Simulation summary

BiIn₂S₄ [P4/nnc], at 300 K
functional: r2SCAN+rVV10
lattice thermal conductivity along the a axis within a single 100 nm grain: 1.3 W/(m K)
lattice thermal conductivity along the b axis within a single 100 nm grain: 1.3 W/(m K)
c-axis lattice thermal conductivity of a single 100 nm grain: 2.1 W/(m K)

ScInS₂ [R3m], electrons in the conduction band
functional: r2SCAN + SOC
remark: The undoped crystal's own electrons and holes change the coefficient by 10 μV/K or more up to 10¹⁸ per cm³ at 600 K and up to 10¹⁹ at 900 K, and the second set's often at heavier doping and lower temperature too. Those values hang on the gap, and on giving electrons and holes the same relaxation time. r2SCAN usually makes a gap too narrow. HSE06 gives these bands a gap of 0.88 eV
S (900 K, doping 1e+18 cm⁻³): -18 uV/K
S (900 K, doping 1e+19 cm⁻³): -323 uV/K
S (900 K, doping 1e+20 cm⁻³): -301 uV/K
S (900 K, doping 1e+21 cm⁻³): -140 uV/K